First-principles data

Ru(0001) (clean surface), reaction RuO4 → RuO3* + O* at a full inhibitor layer of (dimethylamino)dimethyl(octyl)silane (bound by SiMe2(nOct)(NMe2) → SiC12H28N* + ½ H2; 1.9 per nm²), 1.57 nm² cell, gas at 10 Pa; transition-state theory on optB88-vdW//r2SCAN+rVV10 (remark: not checked against measurements; an unconfirmed saddle; its electronic state is in doubt; with estimated vibrations); log10 of the reverse rate constant in s⁻¹ (250 °C): 11.7
clean (100) surface of TiN, reaction MoCl5 → MoCl4* + Cl* at a full inhibitor layer of benzoic acid (bound by PhCOOH → C7H5O2* + ½ H2; 5.6 per nm²), less one molecule per cell,, 1.78 nm² cell, gas at 10 Pa; transition-state theory on r2SCAN+rVV10 (remark: not checked against measurements; each molecule is taken to wait as the bound ion; from a constrained structure, not a true saddle; the top may be a constrained point on the way into the layer; with estimated vibrations); log10 of the reverse rate constant in s⁻¹ (400 °C): -9.6; log10 of the reaction probability per collision (400 °C): -14.6
bare W(110), reaction [C4H7O]* + MoF6 → F* + [C4H7O]MoF5* at a full inhibitor layer of butanal (bound by butanal → C4H7O* + ½ H2; 4.0 per nm²), 1.48 nm² cell, gas at 10 Pa; transition-state theory on rev-vdW-DF2//r2SCAN+rVV10 (remark: not checked against measurements; from a constrained structure, not a true saddle; the top may be a constrained point on the way into the layer; with estimated vibrations); log10 of the reverse rate constant in s⁻¹ (400 °C): 6.0
Cu(100) (clean surface), reaction Ru(tmm)(CO)3 → C7H5O3Ru* + H* (by C-H scission; Ru(tmm)(CO)3 = tricarbonyl(trimethylenemethane)ruthenium), 1.01 nm² cell, gas at 10 Pa; transition-state theory on optB88-vdW//r2SCAN+rVV10 (remark: r2SCAN+rVV10 missed its lab check on sticking probabilities); log10 of the reverse rate constant in s⁻¹ (250 °C): 8.4; log10 of the reaction probability per collision (250 °C): -7.5